A neutral Mg vacancy (14-fold site) in Mg3Pd4Sb [R-3m] (32-atom cell) was studied in HSE03, where its N(E) within ~0.4 eV of EF equals 0.273 states/eV per atom.

MgLaSc2Pd4 [R-3m, rhombohedral] was studied in HSE03, where its calculated energy gap equals 0.00 eV.

Within HSE06, the (010) surface of Ti5Ge [Cmmm, orthorhombic] (12.7 Å thin film) is found to have a calculated energy gap of 0.00 eV.

A substitutional Se impurity at the Si site (site 1 of 7) in 21R-SiC (dopant: Se, 3.57%) was studied in r2SCAN, where its lattice constant a equals 3.093 Å, its cell length c equals 53.02 Å, its ⟨dNN⟩ (dopant site, 4-fold coordination) equals 2.049 Å and its relative change in volume per atom equals 1.205 %.

Within PBEsol, a substitutional Ni impurity at the Cu site in La3Cu2Zn7 [C2/m, monoclinic] (on 1 of 6 sublattice sites) is found to have a lattice constant a of 9.353 Å, a unit cell dimension b of 5.400 Å, a cell length c of 9.179 Å, a ⟨dNN⟩ (dopant site, 6-fold coordination) of 2.513 Å and a relative change in volume per atom of -0.350 %.

Within PBEsol, Li3WO3F3 [R3, rhombohedral] is found to have a mass density of 5.000 g/cm^3, a mean NN distance of 1.915 Å, a lattice constant a of 5.062 Å, a cell length c of 13.90 Å and an average nearest-neighbor distance around Li (CN = 6) of 2.085 Å.

Within LDA, a substitutional Ga impurity at the Ir site in CaIrO3 [P6322, hexagonal] (on 1 of 6 sublattice sites) is found to have a N(E) within ~0.4 eV of EF of 0.465 states/eV per atom.

Within PBEsol, RhNi3Pt [Cm, monoclinic] (remark: doubtful: the average over energy may be far from the value at the Fermi level itself, and can even change the other way) is found to have a N(E) within ~0.4 eV of EF of 1.567 states/eV per atom.